1. Cs4TiSe4 (P-43m): HSE06 calculated band gap 3.15 eV